OH-terminated SiO2(101) (α-cristobalite, single silanols, 4.9 OH nm⁻²), etch step (*O)Si(CH3)3 + H2O(g) → *OH + Si(CH3)3(OH)(g) (H2O breaking the last Si-O back bond), cell area 1.63 nm² by transition-state theory on r2SCAN+rVV10 (remark: this method missed its lab check on barriers) => log₁₀ of the barrier-crossing rate (s⁻¹ per free site) from the gas phase at 25 °C and 1 Torr -16.8, log₁₀ of the barrier-crossing rate (s⁻¹ per free site) from the gas phase at 250 °C and 1 Torr -9.2, log₁₀ of the barrier-crossing rate (s⁻¹ per free site) from the gas phase at 600 °C and 1 Torr -5.0, log10(k/s⁻¹) for barrier crossing from the adsorbed state at 25 °C -15.9, log10(k/s⁻¹) for barrier crossing from the adsorbed state at 250 °C -3.8, log10(k/s⁻¹) for barrier crossing from the adsorbed state at 600 °C 2.5
H-terminated Si(001)-(2×1), reaction Ge2H6(g) + H* → GeH3* + GeH4(g) (exchange with a surface group; the molecule's Ge atom gives one of its own H atoms to the leaving group, and takes the surface's) at a surface Ge atom next to Si, 2.36 nm² supercell by transition-state theory on HSE06-D3(BJ)//r2SCAN+rVV10 (remark: not checked against measurements) => log10 r (r in s⁻¹ per free site), from the gas phase at 1 Torr and 400 °C -5.7, log10 r (r in s⁻¹ per free site), from the gas phase at 1 Torr and 600 °C -3.6, log10 r (r in s⁻¹ per free site), from the gas phase at 1 Torr and 800 °C -2.2, log10 r (r in s⁻¹ per free site), from the gas phase at 1 Torr and 1000 °C -1.3, log10(k/s⁻¹) from the adsorbed state at 400 °C 1.5, log10(k/s⁻¹) from the adsorbed state at 600 °C 4.4
H-terminated Si(100)-(2×1) (one H per dimer atom), etch step (*Si)2(*SiH)SiF + HF(g) → (*Si)2SiF2 + *SiH2 (HF breaking the Si-Si dimer bond; doped with As; As in place of a subsurface Si, two bonds from the site), cell area 1.18 nm² by transition-state theory on rev-vdW-DF2//r2SCAN+rVV10 (remark: r2SCAN+rVV10 missed its lab check on barriers; a state is metallic, and so sensitive to the k-mesh; for very heavy doping, and the dopant's effect is uncertain by about 0.1 eV) => log₁₀ of the barrier-crossing rate (s⁻¹ per free site) from the gas phase at 25 °C and 1 Torr -14.2, log₁₀ of the barrier-crossing rate (s⁻¹ per free site) from the gas phase at 250 °C and 1 Torr -6.8, log₁₀ of the barrier-crossing rate (s⁻¹ per free site) from the gas phase at 600 °C and 1 Torr -2.7, log10(k/s⁻¹) for barrier crossing from the adsorbed state at 25 °C -10.2, log10(k/s⁻¹) for barrier crossing from the adsorbed state at 250 °C -0.6, log10(k/s⁻¹) for barrier crossing from the adsorbed state at 600 °C 4.6